Crystal; Method; Remark; Result; expt.
Li2O(111) (Fm-3m) on a Nb2O5(100) (C2/c) substrate; r²SCAN+rVV10; -; "work of separation W_sep 1.14 J m⁻²; shortest film–substrate distance 1.88 Å; interfacial dipole energy -3.19 eV"; -
Al4CO4(110) (Cmc2_1)/Ge(111) (Fd-3m) heterostructure; r²SCAN+rVV10 with HSE06 band edges; -; "VBO (film − the substrate) -2.55 eV; CBO (film − the substrate) 1.99 eV"; -
GaN covered by amorphous Al0.8Ga0.2O1.09N0.27; r²SCAN with hybrid band edges; a learned potential made the glass; valence-edge offset (hole barrier) 0.241 eV; -
BAs(001)/Tl interface; r²SCAN with HSE06 band edges; "this method failed a lab check: a barrier's change between two contacts on one III–V crystal; this method failed a lab check: a barrier's change between two nitrides or other such compounds on Si or Ge"; "Schottky barrier to the conduction band 1.59 eV; Schottky barrier to the valence band 0.168 eV"; -
SrAg5(10-10) (P6/mmm) on an InBr(010) (Cmcm) substrate; r²SCAN+rVV10; -; "shortest film–substrate distance 2.73 Å; interfacial dipole energy -0.108 eV"; -
Se(10-10) (P3_121)/RbO(013) (Immm) heterostructure, fit 2; r²SCAN+rVV10 with HSE06 band edges; -; "VBO (film − the substrate) -0.449 eV; CBO (film − the substrate) -2.37 eV"; -
Al3Au/amorphous HfO2 gate stack; r2SCAN meta-GGA; a learned potential made the glass; "Φ_m of the separated electrode 4.12 eV; work per unit area to separate the interface without relaxation 2.06 J m⁻²"; -
Ag(100) (Fm-3m) on a Li2S(111) (Fm-3m) substrate; r²SCAN+rVV10; this method failed a lab check: work of separation; work of separation W_sep 0.575 J m⁻²; -
Au(111) (Fm-3m) on top of Si(111) (Fd-3m), fit 2; r²SCAN+rVV10 with HSE06 band edges; this method failed a lab check: a barrier's change between two metals on one substrate; "Schottky barrier to the conduction band 0.765 eV; Schottky barrier to the valence band 0.351 eV"; Au on Si: Schottky barrier for electrons 0.79 eV (lightly doped n-type, diode saturation current), Schottky barrier for holes 0.34 eV ((111) face, p-type, substrate heated during metal deposition, I-V)
Ba2Nb5O9(001) (P4/mmm) on a HfPdSn(100) (F-43m) substrate; r²SCAN+rVV10; this method failed a lab check: work of separation; work of separation W_sep 1.16 J m⁻²; -
BaSiN2(010) (Cmce) on an AlSb(110) (F-43m) substrate; r²SCAN+rVV10; -; "work of separation W_sep 0.403 J m⁻²; shortest film–substrate distance 3.60 Å; interfacial dipole energy -2.52 eV"; -
Bi2Te3(0001) (R-3m) on a MgAl2Se4(0001) (R-3m) substrate; r²SCAN+rVV10; -; "work of separation W_sep 0.195 J m⁻²; shortest film–substrate distance 3.84 Å; interfacial dipole energy 0.0900 eV"; -